{"formula": "4H-SiC", "case": "oxygen replacing carbon (O_C), 4H polytype, charge +1, spin 1/2, on the hexagonal site of C, about Cs symmetry, nucleus: Si with 3 C at 1.85 Å, with the most spin", "xc": "DD-PBE0 on HSE06 geometries", "remark": "the isotropic part lacks core polarization", "isotropic ²⁹Si hyperfine parameter A_iso [MHz]": -303, "silicon-29 dipolar hyperfine coupling constant (A∥ − A_iso)/2 [MHz]": -59.5}
{"formula": "Si", "case": "pair made of a carbon interstitial and a nitrogen interstitial (C_i–N_i), charge 0, spin 1/2, about Cs symmetry, nucleus: Si with 1 N at 1.74 Å, 1 C at 1.84 Å and 3 Si at 2.32 to 2.50 Å, 1.84 Å from the atom with the most spin, mean of 2 alike", "xc": "DD-PBE0 on HSE06 geometries", "remark": "the isotropic part lacks core polarization", "isotropic ²⁹Si hyperfine parameter A_iso [MHz]": 26.8, "silicon-29 dipolar hyperfine coupling constant (A∥ − A_iso)/2 [MHz]": -0.61}
{"formula": "alpha-quartz SiO2", "sg": "#154", "case": "pair made of boron replacing silicon and gallium replacing silicon (B_Si–Ga_Si), charge -1, spin 1/2, about C1 symmetry, nucleus: Si with 4 O at 1.59 to 1.63 Å, 3.77 Å from the atom with the most spin", "xc": "r2SCAN on HSE06 geometries", "remark": "the isotropic part lacks core polarization", "isotropic ²⁹Si hyperfine parameter A_iso [MHz]": 0.64, "silicon-29 dipolar hyperfine coupling constant (A∥ − A_iso)/2 [MHz]": -0.27}
{"formula": "beta-Si3N4", "case": "oxygen interstitial (O_i), charge +1, spin 1/2, about C1 symmetry, nucleus: Si with 4 N at 1.69 to 1.80 Å, 1.8 Å from the atom with the most spin, the lower in isotropic coupling's size of 2 such", "xc": "DD-PBE0 on HSE06 geometries", "remark": "the isotropic part lacks core polarization", "isotropic ²⁹Si hyperfine parameter A_iso [MHz]": 15.5, "silicon-29 dipolar hyperfine coupling constant (A∥ − A_iso)/2 [MHz]": -0.76}